DFT results

ZrOs2Si (Fm-3m, No. 225) was studied in DFT (r2SCAN), where its density equals 13.79 g/cm³ and its cohesive energy equals 7.10 eV/atom. Within r2SCAN+rVV10, CsCl-type CsBr (Pm-3m, No. 221) is found to have a density of 4.57 g/cm³ and a cohesive energy of 3.19 eV/atom. In experiments on it, the density is 4.456 g/cm³ (CsCl structure) and the cohesive energy is 141.9 kcal/mol. Within DFT (r2SCAN), NiYBC (P4/nmm, No. 129) is found to have a density of 5.88 g/cm³, an energy above competing phases of -28 meV/atom, a cohesive energy of 6.25 eV/atom and a states at Fermi level of 0.17 per eV per atom. Within DFT (r2SCAN), Mn2Y2C3 (C2/m, No. 12) is found to have a density of 5.74 g/cm³, an energy above competing phases of 27 meV/atom, a cohesive energy of 5.71 eV/atom and a states at Fermi level of 0.37 per eV per atom. Within DFT (r2SCAN), FeWC (Pnma, No. 62) (spin polarization neglected) is found to have a density of 13.83 g/cm³, a cohesive energy of 6.42 eV/atom and a states at Fermi level of 0.825 per eV per atom. Within r2SCAN+U+rVV10, CuNiO6H6 (P1, No. 1) is found to have a density of 3.95 g/cm³ and an energy above competing phases of 46 meV/atom. Within r2SCAN+rVV10, CuRbSb2Se2S2 (Cmcm, No. 63) is found to have a density of 5.09 g/cm³ and a cohesive energy of 3.29 eV/atom. SrLaAsTe (P4/nmm) was studied in r2SCAN+rVV10, where its density equals 5.41 g/cm³ and its cohesive energy equals 4.80 eV/atom. OsAlPb2O6 (Fm-3m, No. 225) was studied in DFT (r2SCAN), where its density equals 10.24 g/cm³, its energy above competing phases equals 85 meV/atom and its cohesive energy equals 5.12 eV/atom. Within optB86b-vdW, SnO2 (P42/nmc) is found to have a density of 7.20 g/cm³. Measurements on SnO2 (P42/mnm) find a density of 7 g/cm³ (288 to 298 K). Within DFT (r2SCAN), V2BeSiO8 (C2, No. 5) is found to have a density of 2.17 g/cm³, an energy above competing phases of 31 meV/atom and a cohesive energy of 6.05 eV/atom. Within DFT (r2SCAN), PdNi2Mn3As3 (Amm2, No. 38) is found to have a density of 7.79 g/cm³, an energy above competing phases of 30 meV/atom, a cohesive energy of 3.92 eV/atom and a states at Fermi level of 0.35 per eV per atom. FrBiF6 (Fm-3m) was studied in DFT (r2SCAN), where its density equals 3.50 g/cm³ and its energy above competing phases equals 37 meV/atom. Within r2SCAN+rVV10, NiTlCl3 (Pm-3m, No. 221) is found to have a density of 5.62 g/cm³, an energy above competing phases of 33 meV/atom and a cohesive energy of 3.38 eV/atom. rutile-type ZrO2 (P42/mnm, No. 136) was studied in DFT-PBE, where its density equals 5.22 g/cm³, its energy above competing phases equals 44 meV/atom and its cohesive energy equals 7.52 eV/atom. As measured, ZrO2 (phase not stated) has a density of 6.1 g/cm³ (ceramic, hot isostatically pressed) and a cohesive energy of 7.573 eV per atom (heats of formation). Within r2SCAN+U, Sr2FeScO5 (Ima2) is found to have a density of 4.58 g/cm³ and an energy above competing phases of -1 meV/atom.